hydroxyl-terminated bixbyite In2O3(111) with 3.4 bridging OH groups per square nanometer, surface In atom (bonded to 5 O; 1.5 Å below the adsorbate-free surface's top heavy atom) beside the adsorbed product of the step O-GaEt2* + H2O → O-GaEt(OH)* + C2H6 (earlier: GaEt3 binds at O-H and loses Et as C2H6), coverage 0.56 per nm² by HSE06 ΔSCF on r²SCAN+rVV10 geometries (remark: its lab check passed, but had no case like this; the product may have lower forms) → indium 3d5/2 core-electron binding energy shift (ΔCEBE) from the same level in the substrate 0.56 eV
clean InP(110), surface In atom (bonded to 3 P, and to N of the adsorbate; 0.4 Å below the adsorbate-free surface's top heavy atom) beside the adsorbed product of the step Ti(NMe2)4 → Ti(NMe2)3* + NMe2*, coverage 0.68 per nm² by HSE06 ΔSCF on r²SCAN+rVV10 geometries (remark: its lab check passed, but had no case like this; the product may have lower forms) → indium 3d5/2 core-electron binding energy shift (ΔCEBE) from the same level in the substrate -0.01 eV